BaC4O4 (I4/mcm); DFT-r2SCAN; formation energy -1.27 eV per atom
yttrium palladium oxide Y2Pd2O7 (Fd-3m); DFT-r2SCAN; formation energy -2.15 eV per atom
zinc cobalt chromium oxide ZnCoCr4O8 (F-43m); r2SCAN+U; formation energy -2.19 eV per atom
NASICON-type AgSn2(PO4)3; DFT-r2SCAN; formation energy -2.07 eV per atom
Ruddlesden-Popper BaLa2Fe2O7; r2SCAN+U; formation energy -2.89 eV per atom
Ba2ZnReO6 (Fm-3m); DFT-r2SCAN; formation energy -2.40 eV per atom
Ag2CdSiTeS3 (Cm); DFT-r2SCAN; formation energy -0.46 eV per atom
KMgBO3 (P213); DFT-r2SCAN; formation energy -2.63 eV per atom
Ba2BiNbO6 (R-3); DFT-r2SCAN; formation energy -2.69 eV per atom
C10H26O6P2Sn (P-1); r2SCAN+rVV10; formation energy -0.52 eV per atom
magnesium molybdenum oxide MgMo2O4 (Fd-3m); r2SCAN+U; formation energy -2.25 eV per atom
NaSH (P21/m); DFT-r2SCAN; formation energy -0.81 eV per atom [measured: NaSH (R-3m): formation enthalpy = -56.5 kcal/mol, or -0.817 eV/atom (298 K)]